DFT results

DFT-LDA gives Pd substituting for Al in fluorite-type PtAl2 (Fm-3m) (1 in 16) an electronic DOS in a window of about ±0.4 eV centered on the Fermi energy of 0.400 states/eV per atom.
r2SCAN+rVV10 gives a Li(Ta) center in MoTaN (P4/nmm) (substitution level 1/8) an electronic DOS in a window of about ±0.4 eV centered on the Fermi energy of 0.309 states/eV per atom.
r2SCAN+D3(BJ) predicts that Cu2Te (C2/m) has an electronic DOS in a window of about ±0.4 eV centered on the Fermi energy of 0.225 states/eV per atom.
r2SCAN meta-GGA gives a neutral Va(C) center (site 5 of 5) in VWNb3C5 (R3m) (40-atom supercell) an electronic DOS in a window of about ±0.4 eV centered on the Fermi energy of 0.430 states/eV per atom.
HSE06 hybrid DFT predicts that Ni3CuSr2Sb4 (C222) has an electronic DOS in a window of about ±0.4 eV centered on the Fermi energy of 0.385 states/eV per atom.
PBEsol+U gives a neutral Vac(U) center in UOTe (P4/nmm) (24-atom supercell) (remark: doubtful) an electronic DOS in a window of about ±0.4 eV centered on the Fermi energy of 0.425 states/eV per atom and a spin polarisation in the vicinity of the Fermi level of -1.15 %.
DFT (PBEsol) predicts that Fe2NbZrAs2 (Pmn21) has an electronic DOS in a window of about ±0.4 eV centered on the Fermi energy of 0.739 states/eV per atom.
SCAN gives Sn2PdAg3Zr2 (Pn-3m) an electronic DOS in a window of about ±0.4 eV centered on the Fermi energy of 0.431 states/eV per atom.
DFT-LDA gives Sn4Pd (C2/m) an electronic DOS in a window of about ±0.4 eV centered on the Fermi energy of 0.455 states/eV per atom.
HSE06 hybrid DFT predicts that a neutral Vac(Si) center (site 7 of 7) in Si7C5 (Pm) (24-atom supercell) has an electronic DOS in a window of about ±0.4 eV centered on the Fermi energy of 0.112 states/eV per atom.
SOGGA11 predicts that Sc3Co2RhPt6 (C2/m) has an electronic DOS in a window of about ±0.4 eV centered on the Fermi energy of 0.958 states/eV per atom, a spin polarisation in the vicinity of the Fermi level of -40.93 %, a largest local spin magnetic moment μ_spin of 1.616 Bohr magnetons and an energy relative to the composition-weighted average of ScRhPt2 and ScCoPt2 in their P4/mmm forms of 1.986 meV atom⁻¹.
r2SCAN+SOC gives a Mn(Nb) center in CuNb2C MAX phase (substitution level 1/16) an electronic DOS in a window of about ±0.4 eV centered on the Fermi energy of 0.601 states/eV per atom.
DFT-LDA gives a Pt(Ni) center (next to 7 Ni and 5 Ti) in Ni3Ti2 (Cmcm) (16.7% Pt-doped) an electronic DOS in a window of about ±0.4 eV centered on the Fermi energy of 0.846 states/eV per atom.
HSE12s predicts that TaCs2Br3ClI2 (Fmm2) (remark: doubtful: a missing or small moment may come from starting with too little spin, or none) has an electronic DOS in a window of about ±0.4 eV centered on the Fermi energy of 0.338 states/eV per atom.
HSEsol gives In2RhLa (Cmcm) an electronic DOS in a window of about ±0.4 eV centered on the Fermi energy of 0.357 states/eV per atom.
TPSS predicts that a neutral Vac(Mg) center (20-fold site) in Al7Ag2Mg3 (R-3m) (48-atom supercell) has an electronic DOS in a window of about ±0.4 eV centered on the Fermi energy of 0.351 states/eV per atom.